Simulation summary

Task: estimate the PBEsol result for RhAsSe (P213) (-0.75% biaxial strain in the (111) plane).
Answer: static ε_r 26